Simulation summary

| formula | space group | system | method | r2SCAN-calculated energy of nondissociative adsorption of H$_2$O [eV] |
|---|---|---|---|---|
| Sc3AsTe3 | P21/m | (001) surface | r²SCAN | -0.88 |
| B11 AuTi | - | (0 0 1) face | r²SCAN | -0.28 |
| HfAs$_2$ | Pnma, orthorhombic | (2 1 0) face | r²SCAN | -1.07 |
| full-Heusler SnFeCo$_2$ | - | (1 1 0) face | r²SCAN | -0.40 |
| Ga3SeS3 | I-43m | (100) surface | r²SCAN | -0.48 |
| lautite (CuAsS) | - | (1 0 0) face | r²SCAN | -0.60 |
| Zr$_4$BN$_2$ | Cmcm, orthorhombic | (0 2 3) face | r²SCAN | -1.31 |
| Ga$_6$Mn$_5$ | C2/m, monoclinic | (1 0 0) face | r²SCAN | -0.42 |
| marcasite-type RuN$_2$ | - | (1 0 1) face | r²SCAN | -0.71 |
| WTa$_4$GeB$_2$ | I4/mcm, tetragonal | (0 0 1) face | r²SCAN | -0.98 |
| PbLi$_3$ | Fm-3m, cubic | (1 1 1) face | r²SCAN | -0.83 |
| ZnMn$_2$N | Cmcm, orthorhombic | (0 1 0) face | r²SCAN | -0.38 |
| MnRuAs2 | Pmn21 | (011) surface | r²SCAN | -0.58 |
| ScTaN2 | P63/mmc | (11-20) surface | r²SCAN | -1.20 |
| Co4Cd | I4/m | (121) surface | r²SCAN | -0.52 |
| Ti2AlC MAX phase | P63/mmc | (0001) surface | r²SCAN | -0.56 |